When monoclinic Mg2Zn3O5 in Cm, No. 8 (-1.5% (001) biaxial strain, out-of-plane dimension fixed) is calculated with DFT (PBE), the strain energy E_s is 5.250 meV atom⁻¹ and the half-trace of the in-plane stress tensor (compression negative) is -4.394 GPa.